germanium (100)-(2×1) with a single hydrogen on each dimer atom, after adsorbing 2.3 HCl per square nanometre, 1.28 nm² cell by rev-vdW-DF2//r²SCAN+rVV10 (remark: a rebuilt layer, which a real surface needn't reach; r2SCAN+rVV10 missed its lab check on level shifts) → change in the vacuum level from the unmodified surface, with potentials aligned deep in the slab 0.59 eV